Computed values

compound & method & remark & result \\
\hline
RbMnF$_{3}$(100) [Pm-3m]/PbSe(100) [Fm-3m] stack & r2SCAN+rVV10 & - & ideal work of separation 0.905 J/m^2; shortest distance across the interface 2.62 angstrom; interfacial dipole shift 0.115 eV \\
VN contact to Si(100) & r2SCAN with HSE06 band edges & this method failed a lab check: a barrier's change between two nitrides or other such compounds on Si or Ge & Φ$_{Bn}$ 0.718 eV; Φ$_{Bp}$ 0.401 eV \\
F-43m InAs(111)A on P63/mmc BN(0001), fit 2 & r2SCAN+rVV10 & - & ideal work of separation 0.357 J/m^2; shortest distance across the interface 3.32 angstrom; interfacial dipole shift 0.507 eV \\
MoP(10-11) [P-6m2]/LaGa$_{2}$(10-11) [P6/mmm] stack & r2SCAN+rVV10 & - & ideal work of separation 2.52 J/m^2; shortest distance across the interface 2.45 angstrom; junction contact potential 0.564 eV \\
MgO(100) [Fm-3m]/FeAs$_{2}$(101) [Pnnm] stack & r2SCAN+rVV10 & - & ideal work of separation 0.669 J/m^2; shortest distance across the interface 2.72 angstrom; interfacial dipole shift -1.36 eV \\
LaTl on a HfO$_{2}$ substrate & r2SCAN with HSE06 band edges & a learned potential made the glass; doubtful & Φ$_{Bp}$ 4.62 eV \\
Al(111) [Fm-3m]/HfS$_{2}$(0001) [P-3m1] stack & r2SCAN+rVV10 & this method failed a lab check: work of separation & ideal work of separation 0.514 J/m^2 \\
P63/mmc WS2(0001) on I4/mmm BaO2(001) & r2SCAN+rVV10 & - & ideal work of separation 0.398 J/m^2; shortest distance across the interface 2.97 angstrom; interfacial dipole shift 0.206 eV \\
GeSb$_{2}$Te$_{4}$(0001) [R-3m]/HfO$_{2}$(101) [P4$_{2}$/nmc] stack & r2SCAN+rVV10 & - & ideal work of separation 0.331 J/m^2; shortest distance across the interface 3.23 angstrom; interfacial dipole shift -0.161 eV \\
Cr(110) on top of LaAlO$_{3}$(10−14) & r2SCAN+rVV10 & this method failed a lab check: a work of adhesion's change between two substrates & ideal work of separation 1.90 J/m^2; effective work of adhesion min(W$_{sep}$, 2γ_metal) 1.90 J/m^2; angle of contact 113 degrees \\
GaSb(100) [F-43m]/OsAl$_{2}$(001) [I4/mmm] heterojunction & r2SCAN+rVV10 with HSE06 band edges & - & band offset VBM(GaSb) − VBM(OsAl$_{2}$) 0.615 eV; band offset CBM(GaSb) − CBM(OsAl$_{2}$) 0.195 eV \\
Si$_{3}$Ge(110) [P-4m2] [diamond structure (100)]/SrO(100) [Fm-3m] stack & r2SCAN+rVV10 & - & ideal work of separation 1.20 J/m^2; shortest distance across the interface 1.69 angstrom; interfacial dipole shift 3.16 eV \\
MoSe$_{2}$(0001) [P6$_{3}$/mmc]/Ba$_{5}$Nb$_{4}$O$_{15}$(0001) [P-3m1] stack & r2SCAN+rVV10 & - & ideal work of separation 0.385 J/m^2; shortest distance across the interface 3.42 angstrom; interfacial dipole shift 0.355 eV \\
PtTe$_{2}$(0001) [P-3m1]/AgAlSe$_{2}$(101) [I-42d] stack & r2SCAN+rVV10 & this method failed a lab check: work of separation & ideal work of separation 0.340 J/m^2 \\
Ba$_{3}$P$_{2}$O$_{8}$(01-15) [R-3m]/CuInSe$_{2}$(103) [I-42d] stack & r2SCAN+rVV10 & - & ideal work of separation 0.947 J/m^2; shortest distance across the interface 2.21 angstrom; interfacial dipole shift -1.62 eV \\
Al(111) [Fm-3m]/MoTe$_{2}$(0001) [P6$_{3}$/mmc] stack & r2SCAN+rVV10 & this method failed a lab check: work of separation & ideal work of separation 0.457 J/m^2 \\